Within r2SCAN+rVV10, ordered Sc2Te2.5S0.5 in C2/m is found to have a product of resistivity and electron mean free path along the least favourable axis of 104 ×10⁻¹⁶ Ω m².
Within DFT (r2SCAN), PtV4S8 in P63/mmc is found to have a product of resistivity and electron mean free path along the least favourable axis of 40.4 ×10⁻¹⁶ Ω m².
Within DFT (r2SCAN), Pt3ZrSc2 in Cmmm is found to have a product of resistivity and electron mean free path along the least favourable axis of 9.79 ×10⁻¹⁶ Ω m².
Within DFT (r2SCAN), Ba2LaIn3 in Cmmm is found to have a product of resistivity and electron mean free path along the least favourable axis of 76.2 ×10⁻¹⁶ Ω m².
Co5Cr3 in Cmmm was studied in DFT (r2SCAN), where its product of resistivity and electron mean free path along the least favourable axis equals 24.2 ×10⁻¹⁶ Ω m² and its transport spin polarization Pt equals 1 %.
Within DFT (r2SCAN), Ni5Cu in P-6m2 is found to have a product of resistivity and electron mean free path along the least favourable axis of 19.5 ×10⁻¹⁶ Ω m².
Within DFT (r2SCAN), GaAgSr2 in P21/m is found to have a product of resistivity and electron mean free path along the least favourable axis of 77.8 ×10⁻¹⁶ Ω m².
Ni2CoFe3P6O24 in R3 was studied in r2SCAN+U, where its product of resistivity and electron mean free path along the least favourable axis equals 70.5 ×10⁻¹⁶ Ω m² and its transport spin polarization Pt equals -4 %.
Within DFT (r2SCAN), Ru2NbCa in P4/mmm is found to have a product of resistivity and electron mean free path along the least favourable axis of 17.5 ×10⁻¹⁶ Ω m².
Within DFT (r2SCAN), Fe4Pt5Ga in P4/mmm is found to have a product of resistivity and electron mean free path along the least favourable axis of 34.7 ×10⁻¹⁶ Ω m².
Within DFT (r2SCAN), AlAuNi in I4mm is found to have a product of resistivity and electron mean free path along the least favourable axis of 10.6 ×10⁻¹⁶ Ω m².
CuRhFe2 in I4/mmm was studied in DFT (r2SCAN), where its product of resistivity and electron mean free path along the least favourable axis equals 9.98 ×10⁻¹⁶ Ω m² and its transport spin polarization Pt equals 45 %.